DFT results

According to rev-vdW-DF2, atomic Cl adsorbed on Si-terminated MnP-type RhSi(011) (axes b < a < c) precovered with 12.6 Si per nm² (1.58 nm² cell) (remark: the surface itself rearranges; the search may have missed a lower arrangement of the layer) has a shortest bond from adsorbate Cl to surface Si of 2.10 Å.